First-principles data

Task: estimate the HSE result for tetragonal Nb3Ag (space group P4/nmm).
Answer: volume 18 Å³ per atom

Task: estimate the r²SCAN result for CaY2Au2AgIn3 (space group Cm).
Answer: volume 23 Å³ per atom

Q: What does GGA-PBEsol give for rhombohedral In2Al5As4P3 (space group R3m) (external pressure of 0.5 GPa)?
A: The volume is 23 Å³ per atom.

Q: What does r²SCAN give for RuCu3Co5 (space group I-4m2)?
A: The volume is 14 Å³ per atom.